EAM (force field) run on Ag4Co [Ibam], uniaxial [100] strain of +0.75% finished: mean atomic volume = 16.7 Å³/atom